Calculated properties

r2SCAN gives As2 Cr1 V1 Zr2 in Pmc2₁ a modulus of elasticity in shear of 86 GPa and an E-modulus of 213 GPa. r²SCAN+U gives pseudobrookite-type Sc₂TiO₅ a cell volume per atom of 12.5 Å3/atom. r2SCAN predicts that C2 V1 W1 in P6₃/mmc (non-spin-polarized) has a density of 11.17 g/cm^3, an energy of cohesion of 7.19 eV per atom and a DOS(E_F) of 0.743 per eV per atom. r2SCAN predicts that a Be2 Mn9 Nb6 Zr2(10-10) slab in P-6m2 has a surface energy of 2.19 J/m2. r2SCAN gives VPO5 in C2/c a magnetization M of 0.00 Bohr magnetons per atom. r2SCAN predicts that SrF2 in P-62m has an incompressibility of 83 GPa. In experiments on SrF2 (fluorite, Fm-3m), the bulk modulus is 68.08 GPa (300 K, isothermal, ultrasonic pulse). r2SCAN predicts that a Ba3 Nb1 O6(101) slab in P1 (remark: perhaps lowered by a distortion) has a surface energy of 0.54 J/m2. r²SCAN+U gives Co1 Li1 Mg1 Mn2 O8 Zn1 in Cmc2₁ (remark: the magnetic order is undecided) a maximum atomic magnetic moment μ_max of 2.62 Bohr magnetons, a spontaneous magnetization of 0.52 T and an energy change from FM to the most stable non-FM ordering of -1 meV per magnetic atom. the RPA on two polymorphs gives Mg2NbN3 in C2/c a RPA correction to the energy relative to the starting structure of 0.0 meV atom⁻¹ and a ΔE_RPA relative to the initial structure of 0.0 meV atom⁻¹. r2SCAN gives TiAu2 in Immm a magnetization M of 0.00 Bohr magnetons per atom. r2SCAN predicts that Al4 Mn3 Si4 W1 in C2 has a maximum atomic magnetic moment μ_max of 2.12 Bohr magnetons, a spontaneous magnetization of 0.07 T, a magnitude of the spin polarisation P at the Fermi energy of 100 % and an energy change from FM to the most stable non-FM ordering of -153 meV per magnetic atom. r²SCAN+U gives Cu1 Mg1 O6 V2 in Pna2₁ a cell volume per atom of 10.4 Å3/atom. r²SCAN+rVV10 gives the (0001) surface of Mg5P3 in R-3m a WF of 3.58 eV. r²SCAN+rVV10 predicts that Cu1 Ge2 Sb2 in P-3m1 (non-spin-polarized) has a cell volume per atom of 23.9 Å3/atom. r²SCAN+DMFT at 600 K with a fixed double counting, paramagnetic gives Co1 Ru1 in Pmma a DMFT spectral gap in the paramagnetic state of 0.0 eV, a m*/m_DFT from DMFT of 1.50, a Sommerfeld coefficient γ per formula unit from DMFT of 12.9 mJ/(mol K²), a largest equal-time local moment along one axis in DMFT of 1.55 Bohr magnetons and a DMFT long-time local moment along one axis in the paramagnetic state, maximum over sites of 0.40 Bohr magnetons. r2SCAN predicts that Fe7Ir2 in P-3m1 has a density of 11.34 g/cm^3, an energy above the lowest-energy combination of other phases of 7 meV atom⁻¹, an energy of cohesion of 5.35 eV per atom and a DOS(E_F) of 0.33 per eV per atom.